Calculated properties

Ni3AgSn2Sb (space group No. 8), under 16 GPa pressure by SevenNet-l3i5 (machine-learned potential) => average volume per atom 16 Å^3/atom
Al2TeO6 (space group No. 162), ε_biax = +3% in the (11-20) plane, all other strains zero by DFT-r2SCAN => hole effective mass (harmonic mean over directions) 0.892 m0, E_strained − E_unstrained 28.35 meV/atom, average of the two in-plane principal stresses (tension taken as positive) 15.75 GPa
Sb2Te3 (space group No. 166) by SCAN => calculated electronic band gap 0.0 eV; vs experiment: Sb2Te3 (phase not stated): band gap 0.3 eV (thermal gap, slowly crystallized samples; zero gap also reported)
Pd2Pt7AuAg (space group No. 8) by EAM (force field) => average volume per atom 15 Å^3/atom
C20H8Se2 (space group No. 14) by HSE06+D3 => crystal density 1.987 g cm⁻³, average nearest-neighbour interatomic distance 1.259 Å, unit-cell parameter a 9.928 Å, lattice parameter b 4.329 Å, c 17.60 Å, β angle of the conventional unit cell 116.2 degrees
FePt3 (space group No. 139), (001) in-plane biaxial strain of -0.75% by DFT (LDA) => calculated electronic band gap 0.0 eV
Mn3Pt (space group No. 194) by SCAN+rVV10 (remark: doubtful: it includes the strain energy of another functional's geometry) => ΔH_f 0.0 eV per atom
TaW4MoP6 (space group P3m1) by DFT-r2SCAN => crystal density 9.881 g cm⁻³, average nearest-neighbour interatomic distance 2.387 Å, unit-cell parameter a 3.104 Å, c 24.14 Å, P-site bond length averaged over the 4 nearest neighbours 2.402 Å
AgInAl2Te4 (space group I-4) by DFT-HSE06 (remark: doubtful) => calculated electronic band gap 0.2 eV
TiHf2VO8 (space group No. 21), (100) in-plane biaxial strain of -2% by DFT-r2SCAN => net magnetization 0.1 μB/atom
Sc2CuO4 (space group No. 139) by DFT-HSE06 => ΔH_f -2.6 eV per atom
Sb2Te2Se (space group No. 71) by MVS (remark: doubtful) => refractive index n (λ = 589 nm) 4.310
Pt2NiCu9 (space group No. 65), ε_biax = +4.5% in the (001) plane, all other strains zero by WC => DOS near E_F (about ±0.4 eV) 0.643 states/eV per atom
SrSc2S4 (space group I422), on the lattice of SrAl2S4 by DFT-r2SCAN => hole effective mass (harmonic mean over directions) 1.970 m0, C11 70.74 GPa, C12 17.26 GPa, C13 38.66 GPa, C33 163.2 GPa
Ta2WVS8 (space group No. 44), under 1.5 GPa pressure by r2SCAN+D3(BJ) => average volume per atom 18 Å^3/atom
Lu2Br5 (space group P21/m), -1.5% uniaxial strain along [010] by rVV10 (remark: doubtful: the average over energy may be far from the value at the Fermi level itself, and can even change the other way) => DOS near E_F (about ±0.4 eV) 0.365 states/eV per atom